HSE06 hybrid DFT predicts that ordered In0.75Al0.25As (space group No. 215) has a calculated electronic band gap of 1.04 eV.
HSE06 hybrid DFT predicts that LiBiSnTe3 (space group No. 156) has a calculated electronic band gap of 0.81 eV.
HSE06 hybrid DFT predicts that MgBeSe2 (space group No. 122) has a calculated electronic band gap of 3.65 eV.
G0W0 with spin-orbit coupling gives PbReO4Cl (space group Pmn21) a calculated electronic band gap of 5.35 eV.
HSE06 hybrid DFT predicts that NaV3O8 (space group No. 11) has a calculated electronic band gap of 3.02 eV.
r2SCAN meta-GGA gives Sc6Zr2O (space group No. 12) a calculated electronic band gap of 0.00 eV.
r2SCAN meta-GGA gives Nd4GeTe3 (space group I4/mmm) (remark: 4f levels left out) a calculated electronic band gap of 0.00 eV.
HSE06 hybrid DFT predicts that AsPO5 (space group P212121) has a calculated electronic band gap of 4.50 eV.
r²SCAN+U predicts that W3O8 (space group Pbam) has a calculated electronic band gap of 0.00 eV.
r²SCANh gives La3BiO7 (space group No. 63) a calculated electronic band gap of 2.71 eV.
r2SCAN meta-GGA gives 6H hexagonal perovskite Ba3Cr2MoO9 a calculated electronic band gap of 1.08 eV.
HSE06 hybrid DFT gives LaZr9O20 (space group No. 1) a calculated electronic band gap of 2.27 eV.
HSE06 hybrid DFT gives Ga2SnTe (space group No. 122) a calculated electronic band gap of 0.60 eV.
G0W0 with spin-orbit coupling predicts that CsAuTe (space group Pmma) has a calculated electronic band gap of 2.27 eV.
HSE06 hybrid DFT gives Si8Te7S (space group R3m) a calculated electronic band gap of 0.17 eV.
HSE06 hybrid DFT gives Cu2MgGeTe4 (space group I-42m) a calculated electronic band gap of 0.86 eV.
r2SCAN meta-GGA gives BaGa4O7 (space group No. 15) a calculated electronic band gap of 3.09 eV.
r²SCAN+U predicts that ZnV13O18 (space group No. 1) has a calculated electronic band gap of 0.57 eV.
HSE06 hybrid DFT predicts that CuZn2AlTe4 (space group I-4) has a calculated electronic band gap of 2.05 eV.
r²SCAN+rVV10 predicts that InI7 (space group No. 2) has a calculated electronic band gap of 1.03 eV.
HSE06 hybrid DFT predicts that skutterudite IrP3 has a calculated electronic band gap of 0.72 eV.
r2SCAN meta-GGA predicts that Cu6TaNbTe8 (space group No. 115) has a calculated electronic band gap of 1.16 eV.
HSE06 hybrid DFT predicts that InAsTe (space group No. 62) has a calculated electronic band gap of 0.72 eV.
HSE06 hybrid DFT gives Cu2ZnIn2S5 (space group Cm) a calculated electronic band gap of 1.16 eV.
evGW0 predicts that SiSe (space group No. 36) has a calculated electronic band gap of 1.45 eV.
GW (G₀W₀@r²SCAN) predicts that MgTiN2 (space group R-3m) has a calculated electronic band gap of 1.33 eV.
HSE06 hybrid DFT gives Cu2MgSiSe4 (space group Pmn21) a calculated electronic band gap of 2.11 eV.
HSE06 hybrid DFT gives Ba3Lu2O5Te (space group No. 123) a calculated electronic band gap of 3.00 eV.
r2SCAN meta-GGA predicts that Li2SnSe3 (space group No. 9) has a calculated electronic band gap of 1.67 eV.
HSE06 hybrid DFT gives RaP8 (space group No. 2) a calculated electronic band gap of 1.51 eV.
HSE06 hybrid DFT predicts that AgBe2GaSe4 (space group No. 121) has a calculated electronic band gap of 2.67 eV.
G0W0 with spin-orbit coupling gives monazite-type BiAsO4 a calculated electronic band gap of 4.93 eV.